Simulation summary

SiSn (C2/c, monoclinic) was studied in GFN1-xTB (tight binding), where its highest zone-center phonon frequency of the computed cell equals 516.0 cm-1.